DFT results

SiO₂ on strained Si₀.₇₅Ge₀.₂₅(110), lattice-matched in-plane to Si, Si dangling bond (backed by three Si, a centre of the Pb family) with B in place of the Si near the interface, 0.8 Å into the Si0.75Ge0.25 from interface 2
functional: TASK
remark: one site in one model; the same calculation in HSE06 missed its lab check
thermodynamic charge-state transition energy (0/-1) from the valence band top of Si₀.₇₅Ge₀.₂₅: 0.75 eV